Q: What does r2SCAN give for Co3Pt (space group P4/mmm, tetragonal)?
A: The V/N is 12.1 Å³ per atom.

Q: What does r²SCAN+D3(BJ)-ATM give for Ca6SiGeO2 (space group P4/mmm, tetragonal) (superlattice with a 2 + 2 repeat)?
A: The V/N is 20.5 Å³ per atom.